| Formula | Space group | Case | Method | Remark | Result |
|---|---|---|---|---|---|
| amorphous-phase MgAl2O4 | - | one H2O molecule, most stable site in a single supercell, center 1.85 Å from the nearest unperturbed host atom, shortest guest–host distance d(H–O) = 1.48 Å | rev-vdW-DF2 on r²SCAN+rVV10 geometries | not checked against measurements; a learned potential made the glass; bonds of the glass change; for the intact gas, which may also react with the glass | incorporation energy relative to the isolated gas species (negative if bound) -0.07 eV |
| extra Ir atom in borophosphosilicate glass at a 3:2:14 ratio of B to P to Si | - | defect charge +1, EF at mid-gap, mean over cells (lowest-energy site in each) | r²SCAN+rVV10 on r²SCAN geometries | not checked against measurements; the glass is a bond-switching model | solution energy with respect to elemental bulk Ir 5.18 eV; solution energy relative to a free Ir atom -2.39 eV |
| Hf interstitial in a-InGaZnO4 | - | defect charge +4, EF at mid-gap, mean over cells (lowest-energy site in each) | r²SCAN+rVV10 on r²SCAN geometries | not checked against measurements; a learned potential made the glass | solution energy with respect to elemental bulk Hf -8.80 eV; solution energy relative to a free Hf atom -15.49 eV |
| OsAl | Pm-3m, #221 | iodine trapped by the osmium vacancy, I with 8 Al and 6 Os neighbors, incl. vacancy formation, μ_I from HI with H2 released, μ_Os from pure Os | RPBE on rescaled r²SCAN geometries | not checked against measurements | solution energy E_sol excluding zero-point energy 4.57 eV; impurity solution energy after r2SCAN zero-point correction 4.59 eV |